Simulation summary

Boltzmann equation in r2SCAN predicts that Lu2Ge2O7 in No. 92 (temperature: 300) has a mean width of the phonons, as a share of their frequency, in r2SCAN at 300 K of 1.9 % and a share of the lattice thermal conductivity that is tunnelling between modes at 300 K by the Boltzmann equation in r2SCAN of 10 %. Boltzmann equation in r2SCAN gives perovskite RhBiO3 (temperature: 300) a mean width of the phonons, as a share of their frequency, in r2SCAN at 300 K of 11.5 %. Boltzmann equation in r2SCAN gives the sodium magnesium silver antimonide Na5Mg7Ag2Sb7 in No. 6 (temperature: 300) a mean width of the phonons, as a share of their frequency, in r2SCAN at 300 K of 11.3 %. Boltzmann equation in r2SCAN gives BaSi2B2O8 in P321 (temperature: 300) a mean width of the phonons, as a share of their frequency, in r2SCAN at 300 K of 1.6 % and a share of the lattice thermal conductivity that is tunnelling between modes at 300 K by the Boltzmann equation in r2SCAN of 6 %. Boltzmann equation in r2SCAN predicts that the mercury lead phosphide HgPbP14 in No. 62 (temperature: 300) has a mean width of the phonons, as a share of their frequency, in r2SCAN at 300 K of 1.4 %.